{"compound": "α-aluminum oxide", "space_group": "R3̄c, No. 167", "system": "Cu-Zn pair (Cuᵢ–Zn_Al)", "method": "HSE", "remark": "the host may rearrange around Zn_Al–Cu_i(-2); Zn_Al–Cu_i can rearrange into a lower defect; the host may rearrange around Cu_i(-1)", "E_bind for Zn_Al′ + Cuᵢ′ ⇌ (Zn_Al-Cuᵢ)′′ (energy cost of separating the pair) [eV]": 0.16}